First-principles data

HSE06 gives Na₂CaHfTe₄ (P2/m, monoclinic) a calculated bandgap energy of 0.9 eV. HSE12 gives NiPt₂Te₆ (R3̄, rhombohedral) a calculated bandgap energy of 0.0 eV. LDA (VWN) predicts that NbVB₄ (Pmmm, orthorhombic) (1/1 SL) has a calculated bandgap energy of 0.0 eV. LDA (VWN) predicts that Tl2ICl (Amm2) (-0.5% biaxial strain in the (001) plane) has a calculated bandgap energy of 1.5 eV. vdW-DF-cx predicts that Al₄NAs₃ (Amm2, orthorhombic) ((010) in-plane biaxial strain of +3%, no out-of-plane cell relaxation) has a calculated bandgap energy of 0.0 eV. HSE06 gives Zr2Sn (Cmmm) a calculated bandgap energy of 0.0 eV. PBEsol gives Co₂NiIn₃ (C2/m, monoclinic) a calculated bandgap energy of 0.0 eV. r2SCAN predicts that Li₂CaOSe (P4/mmm, tetragonal) has a calculated bandgap energy of 3.0 eV. HSE12+SOC predicts that Ga5AlN4As2 (P3m1) has a calculated bandgap energy of 0.0 eV. AM05 gives In₅GaP₅As (P3m1, trigonal) a calculated bandgap energy of 0.2 eV. HISS predicts that HfZrCN (Pmma, orthorhombic) has a calculated bandgap energy of 0.0 eV. HSE06 predicts that Pb₅ZnS₅Te (Cm, monoclinic) has a calculated bandgap energy of 1.5 eV.